DFT results

Crystal	Space group	Theory	Remark	Highest phonon wavenumber at q = 0 (without LO–TO splitting) [cm⁻¹]
rhombohedral ordered PbS0.25Se0.25Te0.5	R3m	DFT (r2SCAN)	without LO-TO splitting	251
trigonal Sn5Ge4C3	P3m1	PET-OMAD-S (machine-learned potential)	without LO-TO splitting	650
YNiSi	P4/nmm	DFT (PBEsol)	without LO-TO splitting	335
hexagonal Ti2Se	P6_3/mmc	DFT (LDA)	without LO-TO splitting	342